Simulation summary

## Ba3Sr (space group Cmcm), (001) surface, 13.7 Å film
HSE results
N(E) within ~0.2 eV of E_F: 1.113 states/eV per atom